Simulation summary

formula & case & functional & remark & result \\
\hline
the aqueous cleavage of the Si-O bond of SiF3-OAl(OH)2(H2O) (a cluster model of a silicate of Al) by H3PO4 & 3 further explicit waters, etchant at 1 mol/L, associative path & ωB97M-V/C-PCM//B3LYP-D4 & this method missed its lab check; includes the metal's uptake of water; the metal may hold too few waters; forms with a further bridge, which can be much lower, were left out & Gibbs energy of the third intermediate relative to the separated reactants (adduct, 25 °C) -16.9 kJ/mol; Gibbs energy of the fourth transition state relative to the separated reactants (H transfer, 25 °C) 1.6 kJ/mol; Gibbs energy of the fourth intermediate relative to the separated reactants (adduct, 25 °C) -19.4 kJ/mol; Gibbs energy of the fifth transition state relative to the separated reactants (Si-O breaks and H transfer, 25 °C) 19.5 kJ/mol; Gibbs energy of the product complex relative to the separated reactants (25 °C) -10.3 kJ/mol \\
attack by H$_{2}$O$_{2}$, with retention of its O–O bond, that ruptures the Ti–O bond of a Ti(OH)F$_{2}$-OTi(OH)$_{3}$ cluster representing TiO$_{2}$ in aqueous medium & 1 M etchant, 3 more waters treated explicitly, bond from the metal to the incoming group forms first & PBE0-D3(BJ)/SMD//B3LYP-D4 & this method missed its lab check; includes the metal's uptake of water; the metal may hold too few waters; forms with a further bridge, which can be much lower, were left out & Gibbs energy of the third intermediate relative to the separated reactants (with the bond whole and a new group other than water on the metal, 25 °C) -41.4 kJ/mol; Gibbs energy of the fourth transition state relative to the separated reactants (Ti-O breaks, 25 °C) 3.1 kJ/mol; Gibbs energy of the product complex relative to the separated reactants (25 °C) -22.5 kJ/mol \\